With r2SCAN, we obtain for Y4ZrP5 [I4/mmm] a formation energy from the elements of -1.78 eV/atom.
Calculations on Mg2TaPd9 [P4/mmm] with r2SCAN yield a DOS at the Fermi level (SOC included) of 0.64 per eV per atom.
Calculations on La5Au2Zn [I4/mcm] with r2SCAN yield a single-crystal elastic constant C11 of 65.5 GPa, a single-crystal elastic constant C12 of 39.4 GPa, a single-crystal elastic constant C13 of 32.3 GPa, a single-crystal elastic constant C33 of 38.7 GPa, a single-crystal elastic constant C44 of 19.6 GPa and a single-crystal elastic constant C66 of 16.2 GPa.
With r2SCAN+rVV10, we obtain for K2PbCeBr8 [P2/m] a NN Ce–Br separation of 2.77 Å, a NN Pb–Br separation of 2.90 Å and a NN K–Br separation of 3.13 Å.
Calculations on triclinic ZrK₄O₄ [#2] with r2SCAN yield an energy separation between the two highest valence bands of 0.00 eV.
Calculations on orthorhombic GaCu₄La [#65] with r2SCAN yield an average volume of lanthanum atoms by Bader partitioning of 21.1 Å^3, an average volume of copper atoms by Bader partitioning of 14.7 Å^3 and an average volume of gallium atoms by Bader partitioning of 16.9 Å^3.
With r2SCAN, we obtain for tetragonal Zn₃Ir₄Nb [#123] a shear modulus of 97.3 GPa, a Young modulus of 258 GPa, a Poisson ratio of 0.33, a mass density of 15.5 g cm⁻³, an incompressibility K of 246 GPa and a universal anisotropy of 0.64.
With r2SCAN, we obtain for Zr2WMn3 [R-3m] a principal EFG component Vzz at the Mn site of -2.96 ×10²¹ V/m², an EFG asymmetry parameter η at the Mn site of 0.43, a magnitude of CQ(Mn) of 23.6 MHz and a maximum manganese nuclear quadrupole resonance (NQR) frequency of 6.85 MHz.
With r2SCAN+U shifted to the HSE06 gap, we obtain for tetragonal MnCoMg₁₄O₁₆ [#123] a RI (long-wavelength limit) of 1.73, an electronic dielectric constant of 2.98, a refractive index at 589 nm of 1.74, a zero-frequency electronic birefringence Δn(0) of 0.012, an optical anisotropy Δn (589 nm) of 0.013 and a constringence of 59.
Calculations on orthorhombic Pt₂Ni [#63] with r2SCAN yield a magnetic moment of 0.50 Bohr magnetons per atom.
With r2SCAN, we obtain for rhombohedral TaScBa₂S₆ [#166] a number of 5p electrons per barium atom in filled states of 6.0, an occupied Ba 5p band center relative to the valence band maximum of -12.96 eV, a number of 3d electrons per scandium atom in filled states of 1.8, a number of 5d electrons per tantalum atom in filled states of 3.6, a number of 3p electrons per sulfur atom in filled states of 4.9 and an occupied S 3p band center relative to the valence band maximum of -2.42 eV.
Calculations on orthorhombic Bi₄PdRhSr₂ [#38] with r2SCAN+rVV10 yield a hyperbolic window width of 0.00 eV and an average interband dielectric loss factor ε″ over the 800–2500 nm band of 36.